Simulation summary

compound & space group & theory & ΔE_g(ZPR) at fixed lattice constants with r²SCAN phonons [meV] & band gap renormalization at room temperature (fixed lattice, r2SCAN phonons) [meV] \\
\hline
hexagonal delafossite YCuO2 & - & r2SCAN's harmonic phonons & -300 & -430 \\
chalcopyrite CuGaTe2 & I-42d, #122 & r2SCAN's harmonic phonons & -16 & -48 \\
chalcopyrite ZnSnP2 & I-42d, #122 & r2SCAN's harmonic phonons & -50 & -110 \\